DFT results

| Crystal | Space group | System | Theory | Remark | Lowest stable charge [e] |
|---|---|---|---|---|---|
| YAG (Y3Al5O12) | Ia-3d | interstitial Cu | r2SCAN with HSE06 band edges | a lower state may be missing; a further charge may be stable | 0.00 |
| B20 ruthenium monosilicide | - | Se-for-Si substitution (SeSi) | DD-RSH-CAM | a further charge may be stable; this method missed its lab check | 0.00 |
| Al7BN8 | Cm | Y on Al's site, an ordered alloy, on the 4b site with 4 N neighbours at a mean 1.90 Å | r2SCAN with HSE06 band edges | the carriers may be the host's own; a charge may not be stable; a further charge may be stable | -2 |
| ceria (CeO2) | Fm-3m | C-for-Ce substitution (CCe) | DD-RSH-CAM | a charge may not be stable; the carriers may be the host's own; a further charge may be stable | -2 |
| quartz (silica) | P3221 | Ir-for-Si substitution (IrSi) | DD-RSH-CAM | a further charge may be stable | -4 |
| bixbyite dysprosium oxide | - | interstitial F atom (F_i) | DD-RSH-CAM | a lower state may be missing; a further charge may be stable; this method missed its lab check | -1 |
| 2H-molybdenum diselenide | - | Br-for-Se substitution (BrSe) | r2SCAN+rVV10 with HSE06 band edges | a charge may not be stable; this method missed its lab check | -1 |
| GeSi3 | P-4m2 | Cd on Si's site, an ordered alloy, on the 2g site with 2 Si + 2 Ge neighbours at a mean 2.38 Å | r2SCAN with HSE06 band edges | a charge may not be stable; a further charge may be stable; this method missed its lab check | -2 |
| cubic boron nitride | - | La-for-B substitution (LaB) | HSE06 | - | 0.00 |
| w-indium nitride | - | interstitial Ru atom (Ru_i) | DD-RSH-CAM | a lower state may be missing; a further charge may be stable; this method missed its lab check | 0.00 |
| tantalum(V) nitride (Ta3N5) | Cmcm | interstitial As atom (As_i) | DD-RSH-CAM | a lower state may be missing; a further charge may be stable; a charge may not be stable; this method missed its lab check | -1 |
| zinc blende Ge0.5Si0.5 | - | interstitial Zn atom (Zn_i) | HSE06 | a lower state may be missing; a further charge may be stable; this method missed its lab check | 0.00 |